{"formula": "additional tungsten atom in the amorphous Zr41Si11N48 matrix", "case": "relaxed from the largest voids, site-averaged", "xc": "RPBE on r²SCAN geometries", "remark": "not checked against measurements; a learned potential made the glass", "insertion energy relative to bulk W [eV]": 1.67}
{"formula": "gaseous Mo(CO)4(PH3)", "case": "name: tetracarbonyl(phosphine)molybdenum", "xc": "binary-encounter-Bethe (BEB) theory on Hartree-Fock orbitals with an ωB97M-V threshold", "remark": "not checked against measurements; Hartree-Fock's electronic state may differ from DFT's", "total ionization cross section at an incident electron energy of 8 eV [Å²]": 0.176, "total ionization cross section at an incident electron energy of 10 eV [Å²]": 1.40, "total ionization cross section at an incident electron energy of 12 eV [Å²]": 2.53, "total ionization cross section at an incident electron energy of 15 eV [Å²]": 4.10, "total ionization cross section at an incident electron energy of 20 eV [Å²]": 7.60, "total ionization cross section at an incident electron energy of 30 eV [Å²]": 13.8}
{"formula": "a single Rh adatom on Ir(100)", "xc": "RPBE", "remark": "the same calculation in r2SCAN+rVV10 missed its lab check on metal adatoms", "adsorption energy relative to the free atom (negative = bound) [eV]": -4.918}
{"formula": "amorphous SiO2 with 4.1 OH per nm²", "case": "O atom (in a molecule with no bond to the surface; bonded to 2 H; accepting an H bond from O, donating an H bond to O) of intact adsorbed H2O, coverage 0.69 per nm²", "xc": "PBEsol ΔSCF on r²SCAN+rVV10 geometries", "remark": "not checked against measurements; one small patch, and a learned potential made the glass; the surface is metastable, as it has a lower form", "O 1s XPS peak shift in binding energy, referenced to O with 2 bonded H neighbours in H2O vapour [eV]": -0.81}
{"formula": "free-standing single layer of 1T-SnS2 with one adsorbed indium atom", "xc": "rev-vdW-DF2", "remark": "a shallow level, mostly set by the cell's size; depends on the cell's size; such values missed their lab check", "(+/0) thermodynamic transition level above the valence band edge [eV]": 1.09, "donor ionization energy (+/0) [eV]": 0.40, "CTL (+1/0) w.r.t. vacuum [eV]": -5.86}
{"formula": "interstitially C-doped (112)[1-10] STGB in theta-phase CuAl2", "case": "solute coverage 1.21 atoms/nm²", "xc": "PBEsol + Landauer transport", "remark": "the same calculation in r2SCAN missed its lab check on pure metals' clean boundaries; may include another fault beside the boundary; a lower structure may exist; may not be converged", "impurity-induced excess boundary resistance (resistance × area) [fΩ m²]": 0.196, "area-specific resistance [fΩ m²]": 0.712, "R̄ [%]": 42.2, "G/A (Landauer) [×10¹⁵ S/m²]": 0.5936}
{"formula": "aqueous Si-Ge oxidation by CH3CO3H (SiGe cluster model: Si(GeH3)3-GeH3)", "case": "one-step oxidation, [etchant] = 1 M, 3 extra explicit H2O", "xc": "ωB97M-V/C-PCM//B3LYP-D4", "remark": "this method missed its lab check; the change with temperature is unreliable; ωB97M-V's barriers for Ge and SiGe are far above those from measured etch rates", "log10 of the per-bond transition state theory rate in s⁻¹ at 80 °C in 1 M etchant": -9.2}
{"formula": "loss of one N(CH3)2 ligand from Al(N(CH3)2)3Br* to form Al(N(CH3)2)2Br* + N(CH3)2* on the aluminum/scandium-terminated Al3Sc(111) facet", "xc": "RPBE//rev-vdW-DF2", "reaction barrier measured from the adsorbed reactant [eV]": 0.68}
{"formula": "Ga vacancy with added H near the interface of amorphous SiO2 on amorphous InGaZnO4 (model 2)", "case": "2.4 Å deep in a-InGaZnO4, measured from interface 1", "xc": "TASK", "remark": "one site in one model; a metastable level in HSE06; the glass itself may hold the carrier; includes a wider rearrangement of the stack; its depth differs with its charge; the same calculation in HSE06 missed its lab check", "thermodynamic charge-state transition energy (-1/-2) measured from the valence band top of amorphous InGaZnO4 [eV]": 0.57}
{"formula": "cyclo[CH(SiH)CHCHCHCH]* dissociation to cyclo[CH(Si)CHCHCHCH]* + H* over the Sc/Si-terminated (010) surface of ScSi (indexed with c < a < b)", "xc": "harmonic transition-state theory on rev-vdW-DF2", "remark": "this method missed its lab check on barriers; the program warned about an electronic state", "log10 kf(200 °C) in s⁻¹": 8.7, "log10 kf(300 °C) in s⁻¹": 9.6, "log10 kf(400 °C) in s⁻¹": 10.2}
{"formula": "substrate-free HfO2 film 6 cation layers thick, cut parallel to the (001) plane of the antipolar Pbca crystal", "case": "indices based on a 10.0 × 5.2 × 5.0 Å unit cell, +3% in-plane biaxial strain, no adsorbates", "xc": "r²SCAN+rVV10", "remark": "not checked against measurements", "interlayer spacing between cation layers 1 and 2 (numbered from the surface, averaged over both faces) [Å]": 2.555, "interlayer spacing between cation layers 2 and 3 (numbered from the surface, averaged over both faces) [Å]": 2.495, "interlayer spacing between cation layers 3 and 4 (numbered from the surface, averaged over both faces) [Å]": 2.480}
{"formula": "a-InGaZnO4 (low density, 4.75 g/cc)", "case": "Ga atom (bonded to 5 O; 3.29 Å from the defect) at interstitial H (charge +1; as a hydroxyl; nearest metals Zn at 2.6 Å, In at 2.6 Å, In at 2.7 Å, Ga at 3.3 Å and Ga at 3.6 Å)", "xc": "DFT (r2SCAN)", "remark": "not checked against measurements; a learned potential made the glass; includes a lasting rearrangement of the glass; without the cell's charged background, about 0.2 eV higher per unit of positive charge; with the core hole its sign may differ", "initial-state contribution to the Ga 1s binding energy shift from the average over Ga atoms in the defect-free film [eV]": -0.07, "Ga 1s binding energy shift in the initial-state approximation, relative to the same atom without the defect [eV]": 0.08}
{"formula": "[Mg(HO2)(OH)(H2O)3](aq)", "case": "trigonal bipyramidal, singlet, ligand bound by 1 O, protonated at O; ligand, in any protonation state: peroxide", "xc": "ωB97M-V/SMD//B3LYP-D4 with no outer waters", "Mg–O(ligand) Wiberg bond index": 0.14, "Wiberg index for the magnesium–hydroxide bond": 0.16, "smallest Mg–O(water) Wiberg bond index (WBI)": 0.08, "max. WBI(Mg–OH2)": 0.10}
{"formula": "W-doped Σ5 (001) twist grain boundary in fcc Rh", "case": "one impurity atom per 0.72 nm²", "xc": "DFT (PBEsol)", "remark": "only its sign in r2SCAN was checked against measurements", "effect of solute on work of separation, per solute atom, Rice-Wang (positive = cohesion-enhancing, negative = embrittling), ground-state solute site on either fracture surface [eV]": -0.21}
{"formula": "AlN(0001) with every outermost Al atom capped, 75% by NH2 and 25% by NH3", "case": "reaction N-H* + Ru(EtCp)(NC4H4) → N-Ru(EtCp)* + pyrrole (Ru(EtCp)(NC4H4) = (ethylcyclopentadienyl)(pyrrolyl)ruthenium), 1.00 nm² supercell", "xc": "optB88-vdW//r²SCAN+rVV10", "remark": "r2SCAN+rVV10 missed its lab check on barriers; a higher saddle may lie on the way; other bonds change too; the polar slab has an unscreened field", "surface reaction barrier starting from the adsorbed state [eV]": 2.06, "transition-state energy relative to the separated reactants [eV]": 1.10}
{"formula": "short-circuited CoSi2(001)/ZrO2(001)/CoSi2(001) capacitor with a ferroelectric Pca2_1 film and Co-terminated electrodes", "case": "8-cation-layer film, CaF2-type CoSi2 electrodes strained to the film's lattice, monodomain, sharp interfaces, polarization referenced to the cubic fluorite phase", "xc": "RPBE on r²SCAN+rVV10 geometries", "remark": "the same calculation in HSE06 missed its lab check", "electron injection barrier at the electrode from which the polarization points away [eV]": 1.28, "Φn (P pointing toward the interface) [eV]": 2.31, "Schottky barrier for holes ΦBp (P away from the contact) [eV]": 2.69, "Schottky barrier for holes ΦBp (P toward the contact) [eV]": 1.65}
{"formula": "3C-SiC", "sg": "F-43m", "case": "Cr on C's site, in the growth that favours it most, with chemical potentials relative to the elements of -0.15 eV for Cr and -0.27 eV for C", "xc": "r²SCAN with HSE06 band edges", "remark": "the defect may not keep this charge in a larger cell; an unsure finite-size correction; not checked against measurements", "E_f(q = +4, EF = E_VBM) [eV]": 3.56}
{"formula": "O vacancy near the interface of SiO2 on Si(001) under 1.5% biaxial tension", "case": "a-SiO2 side, 2.7 Å from interface 1, site with 2 Si nearest neighbors", "xc": "hybrid DFT (HSE06)", "remark": "one site in one model", "net spin magnetic moment in charge state +2 [μ_B]": 0.00, "nearest Si–Si spacing across the vacancy for q = +2 [Å]": 5.11}
{"formula": "amorphous In-Ga-O with In:Ga = 1:1", "case": "O atom (bonded to 1 In and 2 Ga at 1.88 to 2.27 Å), quenched sample no. 3, free of defects", "xc": "r²SCAN with semicore states", "remark": "such values missed their lab check; a learned potential made the glass", "C_Q (e²qQ/h) of ¹⁷O [MHz]": 4.77}
{"formula": "gas-phase dissociation SiMe2(tBu)⁻ → SiMe2 + tBu⁻", "xc": "ωB97M-V//ωB97X-D3(BJ)", "remark": "not checked against measurements", "0 K dissociation energy [eV]": 3.35}
{"formula": "bare Si0.5Ge0.5(100) in the p(2×2) buckled-dimer reconstruction", "case": "C atom (bonded to 2 C and O) of intact adsorbed hexafluoroacetylacetone (enol), areal coverage of 0.82 per square nanometer", "xc": "r²SCAN+rVV10", "remark": "one random arrangement of the alloy", "shortest C–C bond length [Å]": 1.34, "longest C–C bond length [Å]": 1.51, "d(C–O) [Å]": 1.35, "height relative to the topmost heavy atom of the surface before adsorption [Å]": 2.1}
{"formula": "H(ads) on Ru(10-15) precovered with acac (C5H7O2) at 1.8 ligands/nm²", "case": "1.69 nm² cell, acac: acetylacetonate", "xc": "RPBE//rev-vdW-DF2", "remark": "the same calculation in rev-vdW-DF2 missed its lab check on clean surfaces", "E_form (ref. H2(g)) [eV]": -0.47}
{"formula": "monoclinic ZrO2", "case": "vacancy–Si complex (V_O–Si_Zr), charge +2, on the O site with 4 Zr at 2.15 to 2.27 Å and the O site with 3 Zr at 2.05 to 2.16 Å, atom: Si with 4 O at 1.66 to 1.70 Å, part of the defect", "xc": "r²SCAN ΔSCF", "remark": "such values missed their lab check; the frozen core may make Si's shifts 10 to 20% too large", "Si 2p core-level binding energy shift relative to substitutional Si on the Zr site in charge state 0 [eV]": 0.20, "initial-state contribution to the Si 2p core-level shift relative to substitutional Si on the Zr site in charge state 0 [eV]": 0.16, "final-state contribution to the Si 2p core-level shift relative to Si on the Zr site in charge state 0 [eV]": 0.04}
{"formula": "OsSi", "sg": "Pm-3m", "case": "Os vacancy", "xc": "DFT (r2SCAN)", "point-defect relaxation volume from a 216-site supercell calculation [Å3]": -5.6, "shortest vacancy–Si distance [Å]": 2.39}